Calculations on Ru2PtNiAl4 (space group Pmm2, no. 25) with HSE06 yield a DOS near E_F (about ±0.4 eV) of 0.176 states/eV per atom. Calculations on HfCrSi (space group Pnma, no. 62) with HSE06 yield a DOS near E_F (about ±0.4 eV) of 0.313 states/eV per atom. Calculations on a neutral Hf vacancy (site 2 of 2) in HfTaNbN3 (space group P3m1) (48-atom cell) with HSE06 yield a DOS near E_F (about ±0.4 eV) of 0.191 states/eV per atom. Calculations on ZrPt6Ag (space group P4/mmm, no. 123) with r²SCAN yield a DOS near E_F (about ±0.4 eV) of 0.748 states/eV per atom.